Simulation summary

| Formula | Space group | Case | Method | Remark | Result |
|---|---|---|---|---|---|
| 1T-niobium disulfide | - | - | r2SCAN+D3(BJ) | - | D(E) averaged from about 0.4 eV below to about 0.4 eV above E_F 0.520 states/eV per atom |
| Si7C3 | Cm | - | HSE06 | - | D(E) averaged from about 0.4 eV below to about 0.4 eV above E_F 0.073 states/eV per atom |
| La2SiGe | P21/m | - | vdW-DF-C09 | - | D(E) averaged from about 0.4 eV below to about 0.4 eV above E_F 0.796 states/eV per atom |
| Ba3Nb4O12 | Im-3m | neutral H_i center, supercell size: 38 atoms | LDA | doubtful: the k-mesh, or the interpolation on it, may be too coarse | D(E) averaged from about 0.4 eV below to about 0.4 eV above E_F 0.199 states/eV per atom |
| TaWMo2Se8 | Cm | Bi_Mo center (site 1 of 2), 1-in-4 replacement | LDA | - | D(E) averaged from about 0.4 eV below to about 0.4 eV above E_F 0.487 states/eV per atom |
| dimolybdenum carbide (Mo2C) | P-31m | - | GGA-PBEsol | - | D(E) averaged from about 0.4 eV below to about 0.4 eV above E_F 0.637 states/eV per atom |
| Ni2AuGa | P4/mmm | neutral Au_Ni center, supercell size: 32 atoms | optB88-vdW | - | D(E) averaged from about 0.4 eV below to about 0.4 eV above E_F 0.383 states/eV per atom |
| Sc2Cu3Al | P63/mmc | neutral Al_Sc center, supercell size: 36 atoms | BEEF-vdW | - | D(E) averaged from about 0.4 eV below to about 0.4 eV above E_F 0.729 states/eV per atom |
| AuCu3Zn4 | P4/mmm | - | HSE06 | - | D(E) averaged from about 0.4 eV below to about 0.4 eV above E_F 0.205 states/eV per atom |
| Ag4Si2TeSe5 | Cm | - | GGA-PBEsol | - | D(E) averaged from about 0.4 eV below to about 0.4 eV above E_F 0.116 states/eV per atom; E_mix (ref. Ag2SiTe3 and Ag2SiSe3, both Imm2) -6.380 meV atom⁻¹ |
| Y5Ge3O | P63/mcm | - | WC | - | D(E) averaged from about 0.4 eV below to about 0.4 eV above E_F 0.410 states/eV per atom |
| Sc7As2Te2 | Imm2 | neutral As vacancy, 33-atom cell | HSE06 | doubtful: the average over energy may be far from the value at the Fermi level itself, and can even change the other way | D(E) averaged from about 0.4 eV below to about 0.4 eV above E_F 0.621 states/eV per atom |
| RuPdSi4 | R-3m | Al_Si center (4-fold site), 25% Al doping | rMS-RPBEl | - | D(E) averaged from about 0.4 eV below to about 0.4 eV above E_F 0.475 states/eV per atom |
| HfTiIr2Co2Zn2 | P-4m2 | neutral Zn_Hf center, supercell size: 32 atoms | optB88-vdW | doubtful: the average over energy may be far from the value at the Fermi level itself, and can even change the other way | D(E) averaged from about 0.4 eV below to about 0.4 eV above E_F 0.409 states/eV per atom |
| YFe2GeP | I4mm | S_P center, 1-in-5 replacement | GGA-PBEsol | - | D(E) averaged from about 0.4 eV below to about 0.4 eV above E_F 0.642 states/eV per atom |
| Ca3Zn2Ga9 | C2/m | Hg_Ga center (12-fold site), 1-in-18 replacement | r2SCAN+SOC | - | D(E) averaged from about 0.4 eV below to about 0.4 eV above E_F 0.306 states/eV per atom |